Calculated properties

Q: What does HISS give for interstitial H near the interface of Al2O3 on cation-terminated In0.5Ga0.5As(001) (4.3 Å into the In0.5Ga0.5As from interface 1, the upper cation-terminated (001) face of In0.5Ga0.5As against Al2O3, bonded to 1 As at charge +1, bonded to 1 Ga at charge -1) (remark: one site in one model; a metastable level in HSE06; the same calculation in HSE06 missed its lab check)?
A: The Et − Ev (0/-1), In0.5Ga0.5As is 0.58 eV.